DFT results

Task: estimate the r2SCAN+rVV10 result for the (010) face of EuIn16Ga18GeAs36 (Pm, #6).
Answer: surface energy 0.70 J/m²

Task: estimate the r2SCAN meta-GGA result for the (130) face of CeMgZr3N6 (Cmc2_1, #36).
Answer: surface energy 1.29 J/m²

Task: estimate the r2SCAN meta-GGA result for the (110) face of CsPt4Si4 (I4/m, #87).
Answer: surface energy 0.76 J/m²

Q: What does r2SCAN+rVV10 give for the (010) surface of CuInHfSe3 (Cmcm) (another cut) (remark: may be polar)?
A: The surface energy is 0.52 J/m².